First-principles data

compound  symmetry  case  functional  remark  result
YCuIn  P$\bar{6}$2m, No. 189  r²SCAN geometry  HSE06  -  ρ₀λ product along a (constant mean free path approximation) 36.8 ×10⁻¹⁶ Ω m²; ρλ along the c axis at constant λ 9.79 ×10⁻¹⁶ Ω m²; ρλ (constant λ, from direction-averaged σ) 19.2 ×10⁻¹⁶ Ω m²
AlB2-type VB$_2$  -  r²SCAN geometry  r²SCAN  -  ρ₀λ product along a (constant mean free path approximation) 7.98 ×10⁻¹⁶ Ω m²; ρλ along the c axis at constant λ 6.17 ×10⁻¹⁶ Ω m²; ρλ (constant λ, from direction-averaged σ) 7.27 ×10⁻¹⁶ Ω m²
LaRuSi$_3$  I4mm, No. 107  r²SCAN geometry  LAK  -  ρ₀λ product along a (constant mean free path approximation) 20.6 ×10⁻¹⁶ Ω m²; ρλ along the c axis at constant λ 12.5 ×10⁻¹⁶ Ω m²; ρλ (constant λ, from direction-averaged σ) 17.0 ×10⁻¹⁶ Ω m²
LiPtGa$_2$  Fm$\bar{3}$m, No. 225  -  LAK  not checked against measurements  ρ₀λ product (constant mean free path approximation) 10.2 ×10⁻¹⁶ Ω m²
YPt2Sn  P63/mmc  r2SCAN structure  r²SCAN  -  ρ₀λ product along a (constant mean free path approximation) 12.0 ×10⁻¹⁶ Ω m²; ρλ along the c axis at constant λ 26.4 ×10⁻¹⁶ Ω m²; ρλ (constant λ, from direction-averaged σ) 14.7 ×10⁻¹⁶ Ω m²
CdI2-type TiTe$_2$  -  r²SCAN geometry  PBEsol  without dispersion, so weakly bound layers or chains may lie too far apart; the lattice has imaginary phonons at 295 K in one or more functionals  ρ₀λ product along a (constant mean free path approximation) 21.4 ×10⁻¹⁶ Ω m²; ρλ along the c axis at constant λ 66.7 ×10⁻¹⁶ Ω m²; ρλ (constant λ, from direction-averaged σ) 27.7 ×10⁻¹⁶ Ω m²
Lu$_2$Pd$_2$In  P4/mbm, No. 127  r²SCAN geometry  r²SCAN  -  ρ₀λ product along a (constant mean free path approximation) 23.2 ×10⁻¹⁶ Ω m²; ρλ along the c axis at constant λ 14.9 ×10⁻¹⁶ Ω m²; ρλ (constant λ, from direction-averaged σ) 19.5 ×10⁻¹⁶ Ω m²
Ti$_2$InN MAX phase  -  r²SCAN geometry  PBEsol  -  ρ₀λ product along a (constant mean free path approximation) 19.9 ×10⁻¹⁶ Ω m²; ρλ along the c axis at constant λ 14.9 ×10⁻¹⁶ Ω m²; ρλ (constant λ, from direction-averaged σ) 17.9 ×10⁻¹⁶ Ω m²
fluorite-type PtSn2  Fm-3m  r2SCAN structure  LAK  -  ρ₀λ product (constant mean free path approximation) 15.9 ×10⁻¹⁶ Ω m²
skutterudite LaOs$_4$P$_{12}$  -  r²SCAN geometry  r2SCAN+SOC  -  ρ₀λ product (constant mean free path approximation) 41.9 ×10⁻¹⁶ Ω m²
γ-TiCu  P4/nmm, No. 129  r²SCAN geometry  r²SCAN  -  ρ₀λ product along a (constant mean free path approximation) 9.80 ×10⁻¹⁶ Ω m²; ρλ along the c axis at constant λ 16.0 ×10⁻¹⁶ Ω m²; ρλ (constant λ, from direction-averaged σ) 11.3 ×10⁻¹⁶ Ω m²
Ni2SnP  Pnma  r2SCAN structure, axes b < c < a  r²SCAN  -  ρ₀λ product along a (constant mean free path approximation) 19.5 ×10⁻¹⁶ Ω m²; ρλ along the b axis at constant λ 9.57 ×10⁻¹⁶ Ω m²; ρλ along the c axis at constant λ 25.0 ×10⁻¹⁶ Ω m²; ρλ (constant λ, from direction-averaged σ) 15.3 ×10⁻¹⁶ Ω m²
Ca2Pd3Ge  R-3m  r2SCAN structure  PBEsol  -  ρ₀λ product along a (constant mean free path approximation) 26.6 ×10⁻¹⁶ Ω m²; ρλ along the c axis at constant λ 12.6 ×10⁻¹⁶ Ω m²; ρλ (constant λ, from direction-averaged σ) 19.4 ×10⁻¹⁶ Ω m²
YHg  Pm$\bar{3}$m, No. 221  r²SCAN geometry  PBEsol  -  ρ₀λ product (constant mean free path approximation) 12.3 ×10⁻¹⁶ Ω m²
La$_2$Ir$_7$  R$\bar{3}$m, No. 166  r²SCAN geometry  r²SCAN  -  ρ₀λ product along a (constant mean free path approximation) 14.2 ×10⁻¹⁶ Ω m²; ρλ along the c axis at constant λ 20.7 ×10⁻¹⁶ Ω m²; ρλ (constant λ, from direction-averaged σ) 15.9 ×10⁻¹⁶ Ω m²
α-AuSe  C2/m, No. 12  relaxed using the r2SCAN functional, b the shortest axis and a the longest  HSE06  without dispersion, so weakly bound layers or chains may lie too far apart; its Fermi surface is small, so slight doping could change this greatly  ρλ (constant λ, from direction-averaged σ) 248 ×10⁻¹⁶ Ω m²
Li$_2$RhIn  F$\bar{4}$3m, No. 216  r²SCAN geometry  r2SCAN+SOC  -  ρ₀λ product (constant mean free path approximation) 10.7 ×10⁻¹⁶ Ω m²
Pd$_3$Be  Cmcm, No. 63  r²SCAN geometry, a < c < b setting  PBEsol  -  ρ₀λ product along a (constant mean free path approximation) 9.26 ×10⁻¹⁶ Ω m²; ρλ along the b axis at constant λ 12.9 ×10⁻¹⁶ Ω m²; ρλ along the c axis at constant λ 15.4 ×10⁻¹⁶ Ω m²; ρλ (constant λ, from direction-averaged σ) 12.0 ×10⁻¹⁶ Ω m²
YBi$_2$Cu$_2$O$_4$Se$_2$  I4/mmm, No. 139  r²SCAN geometry  HSE06  -  ρ₀λ product along a (constant mean free path approximation) 32.3 ×10⁻¹⁶ Ω m²; ρλ along the c axis at constant λ 2120 ×10⁻¹⁶ Ω m²; ρλ (constant λ, from direction-averaged σ) 48.0 ×10⁻¹⁶ Ω m²
ScIr$_3$B  Pm$\bar{3}$m, No. 221  r²SCAN geometry  r²SCAN  -  ρ₀λ product (constant mean free path approximation) 14.1 ×10⁻¹⁶ Ω m²
B1 ZrN  -  -  r2SCAN+SOC  not checked against measurements; the phonons aren't converged  ρ₀λ product (constant mean free path approximation) 6.72 ×10⁻¹⁶ Ω m²
Ti3AlC2  P63/mmc  -  PBEsol  not checked against measurements  ρ₀λ product along a (constant mean free path approximation) 14.4 ×10⁻¹⁶ Ω m²; ρλ along the c axis at constant λ 60.7 ×10⁻¹⁶ Ω m²; product of bulk resistivity and electron mean free path, averaged over current directions, with constant mean free path 19.3 ×10⁻¹⁶ Ω m²
La$_3$HfSb$_5$  P6$_3$/mcm, No. 193  r²SCAN geometry  r2SCAN+SOC  without dispersion, so weakly bound layers or chains may lie too far apart  ρ₀λ product along a (constant mean free path approximation) 92.0 ×10⁻¹⁶ Ω m²; ρλ along the c axis at constant λ 21.1 ×10⁻¹⁶ Ω m²; ρλ (constant λ, from direction-averaged σ) 43.4 ×10⁻¹⁶ Ω m²
CaZn$_5$  P6/mmm, No. 191  -  HSE06  not checked against measurements  ρ₀λ product along a (constant mean free path approximation) 12.4 ×10⁻¹⁶ Ω m²; ρλ along the c axis at constant λ 11.2 ×10⁻¹⁶ Ω m²; product of bulk resistivity and electron mean free path, averaged over current directions, with constant mean free path 12.0 ×10⁻¹⁶ Ω m²